{"formula": "SrZrAg₂", "sg": "P4/mmm", "xc": "DFT (LDA)", "remark": "doubtful: it includes the strain energy of another functional's geometry", "E_form [eV atom⁻¹]": -0.04}
{"formula": "Cu3Au-type TiIr₃", "xc": "optB88-vdW", "D(E) averaged from about 0.4 eV below to about 0.4 eV above EF [states/eV per atom]": 0.755}
{"formula": "CsSrBiBr₆", "sg": "P312", "case": "(112̄0) biaxial strain, ε = +1.6%", "xc": "DFT (r2SCAN)", "mean atomic volume [Å3/atom]": 45.8}
{"formula": "InGeTe₃", "sg": "R3̄", "xc": "DFT (LDA)", "E_form [eV atom⁻¹]": -0.18}